Formula; Symmetry; Theory; Density [g/cm³]; Energy above competing phases [meV/atom]
Al3 Cr1 O6; P1̄; r2SCAN+U; 4.31; 13